First-principles data

Compound & Space group & Case & Theory & Remark & Enthalpy of formation [eV atom⁻¹] & observed \\
\hline
BiRbF$_4$ & #166 & - & DFT (PBEsol) & - & -2.56 & - \\
ordered W$_{0.5}$Mo$_{0.5}$Se$_2$ & #164 & - & optB86b-vdW & doubtful: it includes the strain energy of another functional's geometry & -0.61 & - \\
ordered CdSe$_{0.5}$Te$_{0.5}$ & #156 & - & DFT (PBEsol) & - & -0.46 & - \\
PbSnGe$_3$SiN$_8$ & #6 & - & PET-OMat-S (machine-learned potential) & - & 0.08 & - \\
ordered Si$_{0.5}$Ge$_{0.5}$ & #187 & - & DFT (PBEsol) & - & 0.02 & - \\
AlB2-type CaSi2 & P6/mmm & - & LAK & - & -0.19 & CaSi2 (C12, R-3m): formation enthalpy = -151 kJ/mol, or -0.522 eV/atom (298 K) \\
ordered TiSnS$_{2.5}$Te$_{1.5}$ & #6 & - & PBE+D3(BJ) & - & -0.69 & - \\
AuBiS2 & P-6m2 & - & DFT (PBEsol) & - & -0.13 & - \\
Nb$_2$Ti$_5$N$_7$ & #12 & C2/m order with 33% unlike pairs & DFT (PBEsol) & doubtful: it includes the strain energy of another functional's geometry & -1.74 & - \\
Ge$_2$Al$_2$O$_5$ & #164 & - & rVV10 & - & -1.92 & - \\
Ir$_4$WNb$_3$Si$_4$ & #6 & - & DFT (PBEsol) & - & -0.79 & - \\
ordered AlAs$_{0.75}$P$_{0.25}$ & #215 & - & PET-OMAD-S (machine-learned potential) & - & -0.46 & - \\
Zr4CN3 & Cmmm & - & revTPSS & doubtful: it includes the strain energy of another functional's geometry & -1.70 & - \\
Cs3BiSbBr9 & P3m1 & - & DFT (PBEsol) & - & -1.49 & - \\
NiSi & P63/mmc & - & DFT (PBEsol) & doubtful: it includes the strain energy of another functional's geometry & -0.48 & NiSi (Pnma): formation enthalpy = -89.6 kJ/mol (298 K) \\
Mn2SSe & R-3m & - & DFT (PBEsol) & doubtful & -0.41 & - \\
In$_2$Ag$_3$Zr$_3$ & #25 & - & PET-OMat-S (machine-learned potential) & doubtful: it relaxed to a cell whose proportions differ from the given one's by over 8% & -0.07 & - \\
HfZr5N6 & P-6m2 & - & DFT (PBEsol) & - & -1.91 & - \\
Al$_5$Nb$_3$ & #47 & - & DFT (PBEsol) & - & -0.31 & - \\
CuMo & #166 & - & r2SCAN meta-GGA & doubtful: it includes the strain energy of another functional's geometry & 0.38 & - \\
W3GeO8 & Pmmm & - & DFT-LDA & doubtful: it includes the strain energy of another functional's geometry & -2.15 & - \\
Sn$_2$GeSTe$_2$ & #156 & - & DFT (PBEsol) & - & -0.25 & - \\
Co$_3$Ti$_3$Ge$_2$Si & #174 & - & r2SCAN meta-GGA & doubtful: it includes the strain energy of another functional's geometry & -0.61 & - \\
Zr3VC4 & Pm-3m & - & rev-vdW-DF2 & - & -0.72 & - \\
RuTiO$_3$ & #9 & - & DFT (PBE) & - & -1.97 & - \\
Ni$_3$CdO$_4$ & #221 & - & DFT (PBE) & doubtful: it includes the strain energy of another functional's geometry & -0.52 & - \\
SnW$_3$S$_4$Se$_4$ & #25 & - & PBE+D3(BJ) & - & -0.47 & - \\
TlCuO$_2$ & #194 & - & SevenNet-0 (machine-learned potential) & - & -0.61 & - \\
Zn$_4$CdMgO$_6$ & #146 & - & MS2 & doubtful: it includes the strain energy of another functional's geometry & -1.60 & - \\
Zn$_2$RbBO$_3$H$_2$ & #155 & - & SevenNet-0 (machine-learned potential) & doubtful: it relaxed to a cell whose proportions differ from the given one's by over 8% & -1.30 & - \\
Mn$_2$CsB$_2$ & #139 & - & DFT (PBE) & - & 0.18 & - \\
ZrSiC$_2$ & #186 & - & r2SCAN meta-GGA & - & -0.11 & - \\